1. orthorhombic Hg5O4Br2 (Ibam): r²SCAN ΔE(VB1–VB2) 0.00 eV
2. rhombohedral Cs3CePm3S8 (R-3m): r2SCAN+rVV10 ΔE(VB1–VB2) 0.00 eV